[PBE] Ta4BeSi [P4/nbm]: cell volume per atom = 15.6 Å³ per atom
[r2SCAN+rVV10] RbTlBr3 [P2_1/m]: computed energy gap = 2.18 eV
[r2SCAN+rVV10] Mn2TlAsTe [Cmcm]: density ρ = 6.74 g cm⁻³, energy relative to competing phases = 20 meV atom⁻¹, E_coh per atom = 3.37 eV per atom
[r²SCAN] BePdF6 [P-1]: net magnetization = 0.00 μ_B/atom
[r2SCAN+rVV10] Tl2HgI4 [Pbam]: cell volume per atom = 40.0 Å³ per atom
[HSE06] CsCuCl2 [Pa-3]: computed energy gap = 4.92 eV
[r²SCAN] YGeNbO6 [P312]: electronic part of the relative permittivity at the r²SCAN level = 4.29
[r²SCAN] CaSn(BO3)2 [P-31c]: electronic part of the relative permittivity at the r²SCAN level = 3.09
[r2SCAN+rVV10] RbKPdS6 [C2/m]: density ρ = 3.20 g cm⁻³, E_coh per atom = 3.37 eV per atom
[HSE06] CsSbF6 (cesium hexafluoroantimonate) [Fm-3m]: computed energy gap = 8.12 eV
[G₀W₀@HSE06] La2CoMnO6 (lanthanum cobalt manganite) [R-3], start: HSE06: G0W0 quasiparticle band gap with an HSE06 starting point = 2.60 eV, smallest direct QP gap between same-spin bands from one-shot GW on HSE06 = 3.39 eV, exchange splitting of the conduction band minimum from G0W0 on top of HSE06 = 0.46 eV, VBM spin splitting (G0W0, HSE06 starting point) = 0.32 eV
[PBE] Nb2CAs MAX phase: G = 121 GPa, elastic modulus = 304 GPa
[r²SCAN] TiO2 (titanium dioxide) [Fd-3m]: E_form = -3.13 eV per atom; vs experiment: TiO2 (phase not stated): formation enthalpy = -944.7 kJ/mol (298 K)
[r²SCAN] Y3GaI3 [P-31m]: E_form = -1.17 eV per atom
[r2SCAN+rVV10] Rb2AgBiI6 [P-3]: E_form = -0.94 eV per atom
[r2SCAN+U] Pb2TiReO6 [Pmm2]: computed energy gap = 0.39 eV